| crystal | case | functional | remark | result |
|---|---|---|---|---|
| (2×2)-O/Ru(0001) (0.25 ML, hcp hollow) | surface Ru atom (bonded to O and 9 Ru, and to Zn of the adsorbate; 1.1 Å below the adsorbate-free surface's top heavy atom; one of 3 alike) beside the adsorbed product of the step ZnEt2 → ZnEt* + Et*, adsorbed at an areal density of 0.99/nm² | r2SCAN ΔSCF on r2SCAN+rVV10 geometries | its lab check passed, but had no case like this; the product may have lower forms | Ru 3d5/2 core-level binding energy (CLBE, Fermi-level reference, aligned to one measured peak) 280.02 eV; E_B(Ru 3d5/2) − E_B(substrate Ru 3d5/2) 0.02 eV; initial-state part of BE(Ru 3d5/2) − BE(substrate Ru 3d5/2) 0.08 eV; final-state (screening) contribution to the Ru 3d5/2 binding energy shift from the substrate line -0.06 eV |
| bare (110) face of RuAl | surface Ru atom (bonded to 6 Al and 4 Ru, and to Cl of the adsorbate; level with the adsorbate-free surface's top heavy atom; one of 2 alike) beside reacted SOCl2 (split into OS (on Al and Ru) and 2 × Cl (on Al and Ru)), adsorbed at an areal density of 1.00/nm² | r2SCAN ΔSCF on r2SCAN+rVV10 geometries | its lab check passed, but had no case like this; its calibration, in a metal, may not carry over; other products may be lower | Ru 3d5/2 core-level binding energy (CLBE, Fermi-level reference, aligned to one measured peak) 278.64 eV |